Calculated properties

| Crystal | System | Functional | Remark | Fermi level position above the Al0.25Ga0.75N VBM where the stable charge state changes between 0 and -2 [eV] | EC − Et (0/-2, Al0.25Ga0.75N) [eV] | Et − Ev (0/-2), a-Al2O3 [eV] | Ec − E(0/-2), amorphous Al2O3 [eV] |
|---|---|---|---|---|---|---|---|
| interstitial O near the interface of Al2O3 on Al0.25Ga0.75N(0001) | 3.8 Å into the amorphous Al2O3 from interface 1, the Ga face, (0001), of Al0.25Ga0.75N against Al2O3, bonded to 2 Al + 1 O at charge 0, bonded to 3 Al at charge -2 | HSE06 | one site in one model; this method missed its lab check | 1.57 | 2.15 | 2.10 | 3.34 |